Simulation summary

AgCu2VTe4 [P-42m] | r²SCAN | bulk modulus 28 GPa
Ba2CeN2 [R-3m] | r2SCAN+rVV10 | heat of formation -1.05 eV/atom